According to GGA-PBEsol, ordered Si2.5Ge0.5C2 (Cm) has a shortest Ge–neighbor distance in the first coordination shell of 2.286 Å and a longest Ge bond length in the first coordination shell of 2.302 Å.